formula, case, functional, remark, "O 1s binding energy shift in the initial-state approximation, relative to the O mean in the pristine film [eV]", initial-state O 1s core-level shift (CLS) from the same atom's binding energy in the pristine structure [eV]
amorphous InGaZnO4, "O atom (bonded to 2 In, 1 Ga and 1 Zn; 3.67 Å from the defect) at interstitial H (charge -1; as a hydroxyl; nearest metals Ga at 2.6 Å, Zn at 2.6 Å, Zn at 2.8 Å, In at 2.9 Å and In at 3.1 Å)", r²SCAN, "not checked against measurements; a learned potential made the glass; metals trap two of the electrons, and in HSE06 such forms are almost never as stable as charge +1; without the cell's charged background, about 0.2 eV higher per unit of positive charge; with the core hole its sign may differ", -0.06, -0.01